* Pt-Pd-Al compound Pt2PdAl (space group P4/mbm): r²SCAN theoretical fundamental gap including spin–orbit effects 0.00 eV
* LaVSe3 (space group Pnma): r²SCAN μ0M 0.20 T
* Ta-Pd-Zn compound Ta2Pd9Zn (space group P4/mmm): r²SCAN mean atomic volume 15.0 A^3/atom
* Cs3KTe4 (space group Immm): r²SCAN+rVV10 E above hull 97 meV atom⁻¹, atomisation energy per atom 2.64 eV atom⁻¹, crystal density 3.86 g/cm3, formation enthalpy with spin-orbit coupling -0.980 eV atom⁻¹
* La-Mg-In compound La2MgIn (space group Pmmm): r²SCAN lanthanum 5d density of states at the Fermi energy per eV per lanthanum atom 1.05, lanthanum 4f density of states at the Fermi energy per eV per lanthanum atom 0.098, indium 5s density of states at the Fermi energy per eV per indium atom 0.043, indium 5p density of states at the Fermi energy per eV per indium atom 0.59
* Ce-Rh-Ir compound Ce2RhIr (space group P21/m): r²SCAN position of the reflectivity dip 720 nm, R at the reflectance dip 53 %
* strontium calcium ruthenium oxide (SrCa3Ru4O12) (space group Pm): r²SCAN (remark: metallic, and in good metals electrons carry most of the heat) bulk modulus divided by modulus of rigidity 2.36, longitudinal wave speed cL 7.22 km/s, transverse wave speed cT 3.76 km/s, average speed of sound 4.20 km/s, Debye temperature θD 553 K, κL,min 1.6 W/mK
* FrNiNbO2F4 (space group C2): r²SCAN+U shifted to the HSE06 gap n(589 nm) at 11° from c 1.71, RI at 589 nm (along b) 1.74, RI at 589 nm (vibration direction 34° from a) 1.87
* cesium mercury indium bromide (CsHgInBr4) (space group C2/m): r²SCAN+rVV10 Cs 5p electron count per atom (filled states) 6.0, VBM-referenced center of mass of the occupied Cs 5p partial DOS -7.79 eV, Hg 5d electron count per atom (filled states) 10, VBM-referenced center of mass of the occupied Hg 5d partial DOS -4.42 eV, In 5s electron count per atom (filled states) 0.9, VBM-referenced center of mass of the occupied In 5s partial DOS -6.90 eV
* ZrPt2Zn (space group Pmmn): r²SCAN unscreened plasma energy of the conduction electrons 4.57 eV, unscreened plasma energy (minimum over polarisation directions) 3.88 eV, energy of the lowest-lying plasmon 13.56 eV, solar absorptance of an opaque sample 44 %, T_vis of a 10 nm film 21 %, hyperbolic window width 0.00 eV
* Rb3LaO3 (space group Imma): r²SCAN E above hull 29 meV atom⁻¹, atomisation energy per atom 4.14 eV atom⁻¹, crystal density 4.38 g/cm3
* Ba-Pd-In compound BaPdIn5 (space group P4/mmm): r²SCAN unscreened plasma energy of the conduction electrons 5.27 eV, unscreened plasma energy (minimum over polarisation directions) 4.62 eV, energy of the lowest-lying plasmon 11.25 eV, −ε1/ε2 at 633 nm 0.91, solar absorptance of an opaque sample 28 %, T_vis of a 10 nm film 24 %
* Ba-Ca-Mg compound BaCaMg10 (space group Pmmm): r²SCAN L* value 89, CIE 1976 a* coordinate 1, CIELAB yellow-blue coordinate b* 1, chroma (C*ab) 1
* La-Cu-In-Ga compound La2Cu4InGa3 (space group P-4m2): r²SCAN ε2 at 0.5 eV excluding the intraband (Drude) term 69, ε2 at 0.75 eV excluding the intraband (Drude) term 43, ε2 at 1 eV excluding the intraband (Drude) term 28, ε2 at 1.25 eV excluding the intraband (Drude) term 22, ε2 at 1.5 eV excluding the intraband (Drude) term 18, ε2 at 2 eV excluding the intraband (Drude) term 14
* thallium copper gold chloride (Tl2CuAuCl6) (space group I4/mmm): r²SCAN+rVV10 E_f -0.89 eV atom⁻¹
* Pd-Ag-Zn compound PdAg2Zn3 (space group Cmmm): r²SCAN palladium 4d density of states at the Fermi energy per eV per palladium atom 0.18, silver 4d density of states at the Fermi energy per eV per silver atom 0.039, zinc 3d density of states at the Fermi energy per eV per zinc atom 0.005